Computed values

* 4H-CSi, Ir-for-Si substitution (IrSi), 4H, Si(h) site, q = +1: r2SCAN + T-matrix (remark: not checked against measurements; the defect's scattering is probably a little low; a charged defect's resonance can depend on the cell's size) lowest phonon scattering resonance frequency (sharp or broad) from phase-shift analysis 3.4 THz
* sapphire (Al2O3), Mn at an interstitial site (Mn_i), charge state +3, 2 unpaired electrons: HSE06 (partly with r2SCAN force constants) + T-matrix (remark: not checked against measurements; the defect's scattering is probably a little low; a charged defect's resonance can depend on the cell's size; leaves out scattering by the defect's spin or reorientation) lowest phonon scattering resonance frequency (sharp or broad) from phase-shift analysis 6.3 THz
* C [Fd-3m, cubic], Ce on a lattice site (CeC), neutral charge state: HSE06 (partly with r2SCAN force constants) + T-matrix (remark: not checked against measurements; from a small supercell, whose images affect the defect strongly) lowest phonon scattering resonance frequency (sharp or broad) from phase-shift analysis 4.0 THz
* cubic AsGa, K-for-Ga substitution (KGa), relaxed off-site K configuration, -2 charge state: PBEsol (partly with r2SCAN force constants) + T-matrix (remark: not checked against measurements; the defect's scattering is probably a little low; a charged defect's resonance can depend on the cell's size; from a small supercell, whose images affect the defect strongly; rough, as an atom is too loosely held to be harmonic) lowest phonon scattering resonance frequency (sharp or broad) from phase-shift analysis 1.0 THz